## Ga3GeCN3 (Pm, no. 6)
DFT-HSE06 results
cell volume per atom: 11.5 A^3/atom

## GaPt6Ti (P4/mmm, no. 123)
DFT-r2SCAN results
cell volume per atom: 15.0 A^3/atom